When a W atom (bonded to 5 Se at 2.47 to 2.55 Å; 2.6 Å from the defect's centre; 3.0 Å into the monolayer WSe2 from the other interface) at a Se vacancy (charge -2; 1.6 Å into the monolayer WSe2 from the interface) in a stack of a-HfO$_{2}$/1L-WSe$_{2}$ heterostructure is calculated with r2SCAN ΔSCF on HSE06+D3(BJ) geometries (remark: atoms' shifts narrowly missed their lab check; one small model of the interface), the W 4f core-level binding energy shift, referenced to the mean line inside monolayer WSe$_{2}$ without the defect is -1.24 eV.
We ran r2SCAN+rVV10 on one N atom on free-standing graphene with a six-atom hole (one ring) whose 6 rim atoms are replaced by O (at the transition state for passing through) (remark: bonds of the sheet break open) and found that its wavenumber of the guest's highest vibration in the harmonic approximation (sheet immobilised) is 1224 cm^-1, its harmonic wavenumber ν̃ of the 2nd highest guest mode (rigid membrane) is 748 cm^-1 and its 3rd highest guest harmonic frequency in the rigid-membrane approximation is 340 cm^-1.
We ran r2SCAN on HSE06 geometries on a nitrogen–fluorine defect pair ($\mathrm{N_{O}}$–$\mathrm{F_{O}}$) in ordered Hf$_{0.5}$Zr$_{0.5}$O$_{2}$ (Pc) (polar orthorhombic phase, Hf and Zr in alternate (001) planes, charge +1, spin 1/2, on the O site with 1 Hf and 2 Zr at a mean 2.11 Å and the O site with 2 Hf and 1 Zr at a mean 2.11 Å, about C1 symmetry, nucleus: N with 2 Hf at 2.11 to 2.17 Å and 1 Zr at 2.22 Å, part of the defect and with the most spin) (remark: this charge is never the stable one; in a test radical the isotropic part was over 25% off the all-electron value) and found that its a$_{iso}$(¹⁴N) is 43.7 MHz and its ¹⁴N anisotropic hyperfine constant b (A∥ = a + 2b) is 37.2 MHz.
When a surface Ru atom (bonded to O and 9 Ru, and to Zn of the adsorbate; 1.1 Å below the adsorbate-free surface's top heavy atom; one of 3 alike) beside reacted ZnMe2 (split into CH3Zn (on Ru) and CH3 (on Ru)) on Ru(0001) surface with a 1/4 ML p(2×2) oxygen adlayer in hcp hollow sites (surface coverage 0.99 nm⁻²) is calculated with r2SCAN ΔSCF on r2SCAN+rVV10 geometries (remark: its lab check passed, but had no case like this; other products may be lower), the Ru 3d5/2 core-level binding energy relative to E$_{F}$ (calibrated against one experimental peak) is 280.00 eV, the Ru 3d5/2 chemical shift referenced to the substrate's own Ru 3d5/2 line is 0.01 eV, the initial-state contribution to the Ru 3d5/2 core-level shift relative to the substrate peak is 0.08 eV and the final-state component of the Ru 3d5/2 CLS (referenced to the substrate line) is -0.07 eV.
When the reaction O-H* + Ti(NMe2)4 → O-Ti(NMe2)3* + HNMe2 (first ligand exchange) on Si(100)-(2×1), with one OH and one H on each dimer, and every OH on the same side of the row (1.18 nm² cell) is calculated with r2SCAN+rVV10 (remark: so low a frequency is only rough), the lower bound on the imaginary frequency of the transition state is 46 cm^-1.
When the pre-reactive complex for gas-phase ligand exchange between MoO$_{2}$(CH$_{3}$)Br and Al(CH$_{3}$)$_{3}$ to form MoO$_{2}$(CH$_{3}$)$_{2}$ and Al(CH$_{3}$)$_{2}$Br (in the singlet electronic state) is calculated with PBE0-D3(BJ)//ωB97X-D3(BJ) (remark: not checked against measurements), the 298 K enthalpy referenced to the isolated reactants is -83.6 kJ mol⁻¹.
When the reaction CH3CHI* → CH2CHI* + H* on Cu(111) is calculated with rev-vdW-DF2 (remark: not checked against measurements), the ΔE$_{rxn}$ (species adsorbed separately) is 0.65 eV.
We ran r²SCAN on an O atom (bonded to 4 In; 3.42 Å from the defect) at interstitial H (charge -1; as H on metal; nearest metals In at 1.8 Å, In at 3.1 Å, In at 3.4 Å, In at 3.5 Å and In at 3.5 Å) in amorphous In-Ga-Zn oxide (In:Ga:Zn = 4:1:1) (remark: such values missed their lab check; a learned potential made the glass; usually not the lowest form at this charge) and found that its C_Q(¹⁷O) is 3.58 MHz and its asymmetry parameter η of the electric field gradient tensor is 0.14.
When the reaction O-H* + Ge(OEt)4 → O-Ge(OEt)3* + EtOH (first ligand exchange) on hydroxylated α-Al$_{2}$O$_{3}$(0001) with 15.3 bridging OH per nm² (1.37 nm² surface cell) is calculated with RPBE//r2SCAN+rVV10 (remark: r2SCAN+rVV10 missed its lab check on barriers), the transition-state energy above the adsorbed reactants is 0.38 eV, the E$_{TS}$ relative to the separated reactants is 1.39 eV, the E(TS) − E(adsorbed products) is 0.96 eV and the overall barrier height including desorption, max(E$_{j}$ − E$_{i}$) over all states i and later states j is 1.39 eV.
We ran HSE06 (partly with r2SCAN force constants) + T-matrix and Boltzmann transport on the silicon interstitial ($\mathrm{Si_{i}}$) in zinc blende boron nitride (q = +2, without phonon-carrier scattering) (remark: the same calculation in r2SCAN missed its lab check on dopants that give free carriers; the defect's scattering is probably a little low; from a small supercell, whose images affect the defect strongly) and found that its defect concentration at which κ$_{latt}$(300 K) is 10% below its defect-free value is 1.5e+18 per cm³ and its defect concentration at which κ$_{latt}$(300 K) is 50% below its defect-free value is 2.3e+19 per cm³.
When an O atom (neighbours Zn at 2.11 Å (which has 5 O), In at 2.11 Å (5 O), Zn at 2.12 Å (5 O), In at 2.21 Å (6 O)) in amorphous mixed oxide of indium, gallium and zinc in the atomic proportions 5:1:3 (quenched structure 5, no defects, broadening of 1 eV, energy axis shifted so the ZnO peak matches experiment) is calculated with LAK with a full core hole on r2SCAN geometries (remark: not checked against measurements; a learned potential made the glass), the O K-edge XANES peak height (absolute cross section, peak 1 of 3) is 0.93 Mb, the O K-edge XAS intensity at the top of peak 2 of 3 (as a cross section) is 0.71 Mb and the O K-edge XAS peak height (absolute cross section, 3rd of 3 peaks) is 0.39 Mb.
We ran harmonic transition-state theory on r2SCAN+rVV10//rev-vdW-DF2 on CH$_{3}$OH* dissociation to CH$_{3}$O* + H* on Cl/Ir(111) with 7.8 Cl atoms/nm² (1.03 nm² surface supercell) (remark: the same calculation in rev-vdW-DF2 missed its lab check on clean surfaces' barriers; the layer rearranges into a higher form than its reference, and a lower one may exist; the search may have missed a lower arrangement of the layer) and found that its log10 of the forward rate constant in s⁻¹ at 200 °C is -2.1, its log10 of the forward rate constant in s⁻¹ at 300 °C is 0.5, its log10 of the forward rate constant in s⁻¹ at 400 °C is 2.4, its common logarithm of the rate constant of the back reaction in s⁻¹ per site, at 300 °C and unit coverages is 9.5 and its log10(s$_{r}$) at 300 °C, with s$_{r}$ the reactive sticking coefficient without blocking by the layer is -10.2.
We ran r2SCAN ΔSCF on r2SCAN+rVV10 geometries on a C atom (in C11H10Co2O5; bonded to 3 H and C; one of 3 alike) of the adsorbed product of the step CCTBA → CO* + C11H10Co2O5* (CCTBA dissociates at its Co-C bond) on bare Al(111) (coverage 0.91 per nm²) (remark: its lab check passed, but had no case like this; the product may have lower forms) and found that its C 1s core-level binding energy relative to E$_{F}$ (calibrated against one experimental peak) is 284.65 eV.
We ran RPBE//r2SCAN+rVV10 on the reaction Br(g) → Br(surface) on initially bare Mo(100), after adsorbing 5.1 Br per nm² (0.79 nm² cell) (remark: r2SCAN+rVV10 missed its lab check; r2SCAN+rVV10's magnetism here may be an artefact) and found that its average reaction energy from zero to this coverage is -3.63 eV.
We ran rev-vdW-DF2 on the reaction Ru(CH3NC(CH3)NCH2)(Me-amd)(CO)2* → Ru(Me-amd)(CO)2* + CH3NC(CH3)NCH2* on Al/Ru-terminated RuAl(110) (Me-amd: N,N'-dimethylacetamidinate) (remark: this method puts whole depositions too far uphill) and found that its ΔE$_{rxn}$ (species adsorbed separately) is -0.36 eV.
We ran ωB97X-D3(BJ) on Co(acac)2(g) + Cl(g) → Co(CH3C(O)CHC(CH2)O)(acac)(g) + HCl(g) (acac: acetylacetonate) and found that its r(C–H) of the reacting bond in the first reactant is 1.10 Å, its Mayer bond index for the C-H bond that reacts in the first reactant is 0.95, its Co Hirshfeld charge (first reactant) is 0.43 e and its q$_{Hirshfeld}$(C) at the reaction site in the first reactant is -0.12 e.
When the elementary step TiCl$_{4}$* + SiCl$_{3}$* → TiCl$_{3}$* + SiCl$_{4}$* on Si/Ti-terminated Ti$_{5}$Si$_{3}$(0001) is calculated with harmonic transition-state theory on RPBE//rev-vdW-DF2 (remark: the program warned about an electronic state; a much lower path may exist; only an estimate, as no saddle converged; further bonds break past the saddle), the log₁₀(k$_{1}$/s⁻¹), forward step, per site with θ = 1 for each adsorbed reactant, T = 200 °C is -8.2, the log₁₀(k$_{1}$/s⁻¹), forward step, per site with θ = 1 for each adsorbed reactant, T = 300 °C is -4.4, the log₁₀(k$_{1}$/s⁻¹), forward step, per site with θ = 1 for each adsorbed reactant, T = 400 °C is -1.7 and the common logarithm of the rate constant of the back reaction in s⁻¹ per site, at 300 °C and unit coverages is -3.0.
When rutile-phase TiO$_{2}$ containing 1 Sc and 1 V in place of Ti atoms per 16 formula units (stress-free Cm structure, most stable atomic arrangement found, ideal rutile cell setting (a ≤ b)) is calculated with LDA (remark: the same calculation in PBEsol on the r2SCAN+rVV10 structure missed its lab check), the optical dielectric constant along the a axis is 7.31, the electronic dielectric constant ε$_{∞}$ along b is 7.31 and the high-frequency relative permittivity parallel to the c axis is 8.61.
When the aqueous oxidation of the Ge-Si bond of GeH2(SiH3)-SiH3 (a cluster model of SiGe) by H2O2 with H3O⁺ (3 further explicit waters, etchant at 1 mol/L, its parts already together, one-step oxidation) is calculated with PBE0-D3(BJ)/SMD//B3LYP-D4 (remark: this method missed its lab check; ωB97M-V's barriers for Ge and SiGe are far above those from measured etch rates), the Gibbs energy of activation at 25 °C taken as the largest increase from the reactants or any preceding minimum is 121.0 kJ mol⁻¹ and the base-10 logarithm of the per-bond Eyring rate in s⁻¹ at 25 °C and a pre-associated etchant concentration of 1 mol L⁻¹ is -8.4.
We ran LAK on r2SCAN geometries on an O atom (bonded to 4 Zn; to 5 Zn without the defect; 3.57 Å from the defect) at an O vacancy holding two H (charge 0; as two H on metals; the missing O was bonded to 1 Ga and 3 Zn; nearest metals Ga at 1.6 Å, Zn at 2.1 Å, Zn at 2.2 Å, Zn at 3.0 Å and Zn at 3.5 Å) in amorphous ternary oxide containing gallium and zinc in a mole ratio of 1 to 5 (remark: such values missed their lab check; a learned potential made the glass; includes a lasting rearrangement of the glass) and found that its C_Q(¹⁷O) is -2.89 MHz.
When monoclinic (P21/c) Hf0.5Zr0.5O2 with Al on 6.25% of the cation sites and compensating vacancies on 1.56% of the O sites (clamped to the polar phase's (001) plane at +1% biaxial strain, in its own lowest orientation, one quasi-random Hf15Zr15Al2O63 cell) is calculated with GGA-PBEsol (remark: not checked against measurements), the energy relative to the polar o-phase (Pca2_1) film is -49.3 meV per formula unit.
We ran HSE on Ag on Ga's site in wurtzite GaN (P63mc) (charge -1, spin 1/2, about C3v symmetry, nucleus: N with 4 Ga at 1.94 to 1.96 Å, 3.04 Å from the atom with the most spin, mean of 3 alike) and found that its a$_{iso}$(¹⁴N) is 2.99 MHz, its ¹⁴N anisotropic hyperfine constant b (A∥ = a + 2b) is 1.12 MHz, its ¹⁴N quadrupole coupling constant e²qQ/h is 0.08 MHz, its atomic spin population (Voronoi partitioning) is 0.019 electrons, its l = 0 projected spin population in the atom's PAW sphere is 0.001 electrons and its PAW-sphere p spin population of the atom is 0.014 electrons.
When a silicon vacancy defect complexed with a substitutional vanadium impurity at the silicon site in 4H-silicon carbide (charge-state-specific ground-state geometry) is calculated with r²SCAN (remark: the spin is unsure; not checked against measurements), the min eig(P$_{ij}$), elastic dipole tensor, q = -1, E$_{F}$ − E$_{VBM}$ = 0 (positive for expansion) is 3.2 eV, the intermediate principal double-force moment of the defect (elastic dipole, positive = expansive), charge -1, Fermi level at the top of the valence band is 7.6 eV and the largest principal value of the elastic dipole tensor in charge state -1 with the Fermi level at the VBM (positive for lattice expansion) is 8.6 eV.
When a short-circuited Ru(0001)/ZrO$_{2}$(111)/Ru(0001) capacitor with a polar Pca2_1 film (6 cation planes thick, hcp Ru strained to fit the film, abrupt single-domain model, polarization counted from cubic fluorite, with 1 O removed for each outermost cation at its top interface, polarized toward the top interface) is calculated with LDA on r2SCAN+rVV10 geometries (remark: the same calculation in HSE06 missed its lab check), the E$_{C}$ − E$_{F}$ at the interface that the polarisation points away from is 1.23 eV, the electron barrier height for polarization directed toward the interface is 0.97 eV, the Schottky barrier for holes Φ$_{Bp}$ (P away from the contact) is 2.52 eV and the p-type Schottky barrier with polarisation pointing towards the interface is 2.79 eV.
We ran r²SCAN on a hydrogen–oxygen defect pair ($\mathrm{H_{i}}$–$\mathrm{O_{N}}$) in w-aluminum nitride (N↑ − N↓ equivalent to 0 μB at q = +2 and 1 μB at q = +1, higher-lying local minimum at q = +2) (remark: one charge is never the lowest (negative U); the pair isn't bound at some charges) and found that its offset ΔQ of the potential energy curve minima for charge states +2 and +1 is 1.99 amu^½ Å and its maximum ionic displacement between the +2 and +1 charge states is 1.06 Å.
We ran TASK on Ge_Ga near the a-Al$_{2}$O$_{3}$/a-InGaZnO$_{4}$ interface (layer: amorphous InGaZnO$_{4}$, distance from interface 2: 0.2 Å, bonded atoms: 5 O) (remark: one site in one model; shallow levels aren't counted) and found that its lowest-formation-energy charge state across the whole amorphous InGaZnO$_{4}$ band gap is 1 e.
We ran HSE on a substitutional ruthenium impurity at the indium site ($\mathrm{Ru_{In}}$) in ZB indium phosphide (charge-state-specific ground-state geometry) (remark: the spin is unsure) and found that its min eig(P$_{ij}$), elastic dipole tensor, q = -1, E$_{F}$ − E$_{VBM}$ = 0 (positive for expansion) is -10.8 eV, its intermediate principal double-force moment of the defect (elastic dipole, positive = expansive), charge -1, Fermi level at the top of the valence band is -4.8 eV and its largest principal value of the elastic dipole tensor in charge state -1 with the Fermi level at the VBM (positive for lattice expansion) is -4.8 eV.
We ran r²SCAN on wurtzite GaN alloyed with Li and Nb at 4.17% and 4.17% of the cation sites, respectively (0 GPa, one Ga$_{44}$Li$_{2}$Nb$_{2}$N$_{48}$ quasirandom supercell, spatially uniform +P to −P switching through P6_3/mmc) (remark: the same calculation in r2SCAN+rVV10 missed its lab check; real films switch at far lower fields) and found that its intrinsic coercive field for forward switching, from the steepest slope of the energy path is 32.6 MV/cm and its backward-switching intrinsic E$_{c}$, from the steepest gradient of the energy–polarization path is 31.1 MV/cm.
We ran r2SCAN molecular dynamics on the O PKA in InGaZnO$_{4}$ (IGZO) (layered, Ga/Zn ordered, cell edges b < a < c, bound to 1 Ga and 3 In, 182 atoms in the cell, 0 K, PKA direction some 3° off [001] (56° from the nearest bond direction), aimed 1.7 Å wide of the O atom 4.5 Å ahead) and found that its peak kinetic energy of the most energetic secondary recoil for a primary recoil of 11.9 eV is 0.9 eV, its peak kinetic energy of the most energetic secondary recoil for a primary recoil of 14.3 eV is 1.1 eV and its peak kinetic energy of the most energetic secondary recoil for a primary recoil of 17.2 eV is 1.1 eV.
When interstitial H next to interstitial O in HfO2 (Pca21) (charge -3, C1 symmetry, local vibrational mode: the highest of 4) is calculated with r²SCAN, the harmonic wavenumber is 1696 cm^-1, the harmonic vibrational frequency (96-site supercell, single k-point) is 1690 cm^-1 and the harmonic LVM frequency ω after D-for-H substitution at the defect is 1210 cm^-1.
We ran HISS on interstitial H near the interface of amorphous La2O3 on amorphous SiO2 (5.5 Å into the amorphous La2O3 from interface 1, bonded to 1 La + 1 O at charge +2, bonded to 4 La at charge -1) (remark: one site in one model; includes a wider rearrangement of the stack; not converged with the cell's size; its depth differs with its charge; the same calculation in HSE06 missed its lab check) and found that its E$_{t}$ − E$_{v}$ (+1/-1), a-La$_{2}$O$_{3}$ is 3.85 eV.
When an O atom (of a hydroxyl; neighbours In at 2.12 Å (which has 6 O), In at 2.18 Å (6 O); H at 1.007 Å; 1.01 Å from the defect) at interstitial H (charge -1; as a hydroxyl; nearest metals In at 2.5 Å, In at 2.7 Å, In at 2.8 Å, In at 2.8 Å and In at 3.1 Å) in amorphous ternary oxide containing indium and zinc in a mole ratio of 1 to 1 is calculated with r²SCAN (remark: not checked against measurements; a learned potential made the glass; it may ionize in a larger cell; metals trap two of the electrons, and in HSE06 such forms are almost never as stable as charge +1; without the cell's charged background, about 0.2 eV higher per unit of positive charge; with the core hole its sign may differ), the ΔE$_{B}$(O 1s, initial state) with respect to the pristine-film O average is 0.42 eV and the change in the atom's initial-state O 1s binding energy on introducing the defect is 0.09 eV.